{"compound": "Hg2Mg5CdTe8", "space_group": "Pm", "method": "HLE16", "harmonic mean of the directional hole effective masses [m₀]": 0.364}
{"compound": "K3RbGe2I8", "space_group": "Amm2", "method": "PBEsol+D3", "calculated energy band gap [eV]": 0.95}